[rev-vdW-DF2//r2SCAN+rVV10] SiH3(NEt2) adsorbed on amorphous Al2O3 with 7.2 OH per nm², coverage 0.90 × 10¹⁴ cm⁻², molecular state (remark: not checked against measurements; one small patch, and a learned potential made the glass; the surface is metastable, as it has a lower form): adsorption energy (negative if bound) = -1.09 eV
[r2SCAN] N dangling bond (backed by three Ga) with added H near the interface of SiO2 on the polar faces of Al0.25Ga0.75N, 1.1 Å into the Al0.25Ga0.75N from its (000-1) nitrogen-face interface with SiO2 (interface 2) (remark: one site in one model; this method missed its lab check): N-H bond length (charge state 0) = 1.019 Å, harmonic N-H stretch wavenumber (charge state 0) = 3425 cm-1, anharmonic N-H stretch wavenumber (charge state 0) = 3259 cm-1, harmonic N-D stretch wavenumber (charge state 0) = 2503 cm-1, anharmonic N-D stretch wavenumber (charge state 0) = 2414 cm-1
[r2SCAN+rVV10] free-standing (101) slab of polar orthorhombic (Pca21) HfO2 with 8 cation layers, polar axis along c, 4 H2O adsorbed on each surface and 1 H⁺ transferred from the positive to the negative surface per 36 Å² cell (remark: not checked against measurements): mean bond length in cation layer 7 (counted from the polarization's positive face) = 2.135 Å, mean bond length in cation layer 8 (counted from the polarization's positive face) = 2.130 Å
[r2SCAN molecular dynamics] bare W(100), one impact of a neutral 15 eV He atom, incident along the normal, on a line that passes 0.70 Å from W at the top and 1.64 Å from W 1.5 Å below the top, slab at 0 K, depths below the host's highest atom, negative above it (remark: one trajectory, not a mean): kinetic energy of the slab (at 0.5 fs) = 0.00 eV, kinetic energy of the slab (at 2.9 fs) = 0.00 eV, kinetic energy of the slab (at 5.3 fs) = 0.00 eV, kinetic energy of the slab (at 7.8 fs) = 0.00 eV, kinetic energy of the slab (at 10.6 fs) = 0.11 eV, kinetic energy of the slab (at 11.1 fs) = 0.20 eV
[r2SCAN+rVV10] free-standing (0001) film of 5 cation layers cut from layered hexagonal (P63/mmc) GaN, indexed with a = 3.3 Å, b = 3.3 Å, c = 4.7 Å, no adsorbates (remark: not checked against measurements): surface stress along the cell's 3.31 Å edge (positive if tensile) = 2.18 N/m, surface stress perpendicular to the cell's 3.31 Å edge (positive if tensile) = 2.18 N/m, magnitude of the shear surface stress along the cell's 3.31 Å edge = 0.00 N/m
[RPBE ΔSCF on r2SCAN+rVV10 geometries] bare NiAl(110), surface Ni atom (bonded to 6 Al and 4 Ni, and to Ta of the adsorbate; 0.1 Å below the adsorbate-free surface's top heavy atom) beside intact adsorbed TaCl5, coverage 1.08 per nm² (remark: its lab check passed, but had no case like this): core-level Ni 2p3/2 binding energy (from the Fermi level, calibrated to one measured line) = 853.35 eV, core-level Ni 2p3/2 binding-energy shift (relative to the substrate's own line) = 0.48 eV
[CCSD(T)//ωB97X-D3(BJ)] gaseous W(PH3), name: (phosphine)tungsten (remark: not checked against measurements; a ground state's spin is unsure; the neutral has a lower form): vertical electron affinity = 0.41 eV, adiabatic electron affinity (the anion is rearranged) = 2.14 eV
[HSE06] wurtzite AlN with substitutional Hf (8.33% of cations) and substitutional C (8.33% of anions), zero stress, single Al44Hf4C4N44 SQS, monodomain state (remark: not checked against measurements): elastic constant C11 = 377 GPa, elastic constant C12 = 153 GPa, elastic constant C13 = 111 GPa, elastic constant C33 = 339 GPa, elastic constant C44 = 124 GPa
[r2SCAN-D4//ωB97X-D3(BJ)] Br⁺ fragment ion production via e⁻ + PtBr2 → PtBr + Br⁺ + 2e⁻ in the gas phase (remark: not checked against measurements): thermochemical threshold energy at 0 K = 15.50 eV
[r2SCAN+rVV10] pseudomorphic Pt on clean TiN(100): biaxial misfit strain (positive if stretched) (against its own fcc (100)) = 7.6 %, biaxial misfit strain (positive if stretched) (against bcc (100) at the same volume per atom) = -4.1 %
[r2SCAN with spin–orbit coupling] Heusler Ni2ZrGa in Fm-3m, after r2SCAN structural relaxation (remark: the lattice has imaginary phonons at 295 K in one or more functionals): mean Fermi velocity = 3.64 ×10⁵ m/s
[r2SCAN+rVV10] a-Si3N4, one H2 molecule, TS geometry, diffusion bottleneck of a single cell, ring with 4 Si and 4 N, center 1.8 Å from the nearest atom of the guest-free host, shortest contact d(H–Si) = 1.87 Å (remark: a learned potential made the glass; for the intact gas, which may also react with the glass): harmonic wavenumber of the guest with the glass held still (highest mode) = 4180 cm-1, harmonic wavenumber of the guest with the glass held still (2nd highest mode) = 1350 cm-1, harmonic wavenumber of the guest with the glass held still (3rd highest mode) = 1220 cm-1, harmonic wavenumber of the guest with the glass held still (4th highest mode) = 860 cm-1, harmonic wavenumber of the guest with the glass held still (5th highest mode) = 510 cm-1
[HSE06] BN in F-43m, C on B's site, in its lowest form at each charge (remark: not checked against measurements): transition level above valence band (+1/-1) = 5.21 eV, pressure coefficient of the transition level's height above the valence band (+1/-1) = 15 meV/GPa, pressure coefficient of the transition level's depth below the conduction band (+1/-1) = -11 meV/GPa
[rev-vdW-DF2//PBE0-D3(BJ)] the gas-phase reaction AlI → Al + I (remark: not checked against measurements): reaction enthalpy at 298 K = 352.6 kJ/mol
[r2SCAN] amorphous InGaZnO4 of low density (4.75 g/cm³), O atom (bonded to 2 In and 2 Zn; 3.58 Å from the defect) at interstitial H (charge -1; as a hydroxyl; nearest metals Zn at 2.5 Å, In at 2.6 Å, Zn at 2.6 Å, In at 3.0 Å and Zn at 3.0 Å) (remark: such values missed their lab check; a learned potential made the glass; it may ionize in a larger cell; metals trap two of the electrons, and in HSE06 such forms are almost never as stable as charge +1): quadrupole coupling C_Q of ¹⁷O = 3.06 MHz, field-gradient asymmetry η = 0.41
[RPBE ΔSCF on r2SCAN+rVV10 geometries] bare Rh(111) surface, surface Rh atom (bonded to H and 9 Rh; level with the adsorbate-free surface's top heavy atom; one of 4 alike) beside reacted SiH2Cl2 (split into Cl2Si (on Rh) and 2 × H (on Rh)), areal coverage of 1.01 per square nanometer (remark: its lab check passed, but had no case like this; other products may be lower): core-level Rh 3d5/2 binding energy (from the Fermi level, calibrated to one measured line) = 306.80 eV, core-level Rh 3d5/2 binding-energy shift (relative to the substrate's own line) = -0.42 eV
[LDA] wurtzite GaN alloyed with Ca and Zr at 8.33% and 8.33% of the cation sites, respectively, (0001)-oriented film at -2% biaxial strain, single Ga40Ca4Zr4N48 special quasirandom structure (remark: not checked against measurements): lattice constant a = 3.174 Å, lattice constant c = 5.263 Å
[r2SCAN] zinc blende Si0.5Ge0.5, Cd at the Si position, ordered compound, not a random alloy, M_tot(q = 0) = 2 μB, M_tot(q = -1) = 1 μB (remark: the spin is unsure; less sure for a partly filled level; such values missed their lab check): relaxation energy (charge 0, from the geometry of charge -1) = 0.04 eV, Huang Rhys factor (charge 0, from the geometry of charge -1) = 2.0, effective phonon energy (charge 0, along the 0/-1 configuration coordinate) = 19 meV, relaxation energy (charge -1, from the geometry of charge 0) = 0.04 eV, Huang Rhys factor (charge -1, from the geometry of charge 0) = 2.0, effective phonon energy (charge -1, along the 0/-1 configuration coordinate) = 20 meV
[LDA] rutile polymorph of TiO2, (100) film strained 25% of the way to the lattice of WO2, space group Pnnm, the ideal rutile cell's axes (remark: not checked against measurements): lattice constant a = 4.531 Å, lattice constant b = 4.629 Å, lattice constant c = 2.878 Å, volume per formula unit = 30.18 Å³
[DLPNO-CCSD(T)/CBS//B3LYP-D4 plus ωB97M-V/SMD solvation] Si–N bond-breaking reaction between OH⁻ and a cluster mimicking silicon nitride (Si(NH2)2(OH)-NHSiH3) under aqueous conditions, 1 further explicit water, etchant at 1 mol/L, associative path (remark: this method missed its lab check; the change with temperature is unreliable; with so few waters the separated reactants lie too high, so the etchant seems too reactive; ωB97M-V's Si-N barriers are far below those from measured etch rates): log10 of the Eyring rate per bond in s⁻¹ (80 °C, 1 mol/L of etchant) = 4.8
[detailed balance with unit sticking on r2SCAN+rVV10//rev-vdW-DF2] CO(ads) on TiSi2(021) (C49 structure, Si termination, a < c < b) (remark: the same calculation in rev-vdW-DF2 missed its lab check on binding energies): log10 of the desorption rate constant in s⁻¹ (200 °C) = 4.3, log10 of the desorption rate constant in s⁻¹ (300 °C) = 6.3, log10 of the desorption rate constant in s⁻¹ (400 °C) = 7.6
[r2SCAN+rVV10//rev-vdW-DF2] CH3CH2O_ads on nickel (111) (remark: the same calculation in rev-vdW-DF2 missed its lab check): formation energy (against CH4(g), H2O(g) and H2(g)) = 0.74 eV
[ωB97M-V/C-PCM//B3LYP-D4] the aqueous cleavage of the Si-N bond of Si(OSi(OH)3)(OH)2-NHSiH3 (a cluster model of nitride with silica on it) by HF with H3O⁺, 3 further explicit waters, etchant at 1 mol/L, its parts already together, associative path (remark: this method missed its lab check; ωB97M-V's Si-N barriers are far below those from measured etch rates): Gibbs energy barrier at 25 °C (largest rise from the reactants or any minimum reached first) = 22.6 kJ/mol, log10 of the Eyring rate per bond in s⁻¹ (25 °C, 1 mol/L of preassociated etchant) = 8.8
[r2SCAN+rVV10] scandium-doped wurtzite GaN (45.8% of cation sites), cell and ions relaxed to zero stress, single Ga26Sc22N48 SQS cell (remark: this method missed its lab check): optical permittivity perpendicular to c = 5.85, optical permittivity along c = 6.05